Computed values

At the r2SCAN+rVV10 level, the reaction Si2Cl6(g) → SiCl3* + SiCl3* (dissociative adsorption) at two neighbouring rebonded atoms at a step's foot (bare Si and bare Si) on Si(001)-(2×1) with SB steps having rebonded edges and H passivation away from the reaction site (4.73 nm² supercell) shows a length of the new Si-Si bond in the product (shorter of two) of 2.33 Å and a length of the new Si-Si bond in the product (longer of two) of 2.35 Å.